Simulation summary

3C-SiC (F-43m), interstitial Si, 3C polytype, charge +3, spin 1/2, about C3v symmetry, nucleus: C with 4 Si at 1.87 to 1.91 Å, 4.73 Å from the atom with the most spin, mean of 3 alike
functional: PBEsol on HSE06 geometries
remark: the cell is far too small for this state
isotropic ¹³C hyperfine coupling a: 22.0 MHz
axial ¹³C hyperfine coupling b (A∥ = a + 2b): 0.04 MHz
net spin on the atom (in its Voronoi cell): 0.004 electrons

diamond (carbon), W substitutional, charge 0, spin 1, about Td symmetry, nucleus: C with 3 C at 1.50 Å and 1 W at 1.87 Å, 1.87 Å from the atom with the most spin, mean of 4 alike
functional: DD-PBE0 on HSE06 geometries
isotropic ¹³C hyperfine coupling a: -13.7 MHz
axial ¹³C hyperfine coupling b (A∥ = a + 2b): 0.13 MHz
net spin on the atom (in its Voronoi cell): 0.046 electrons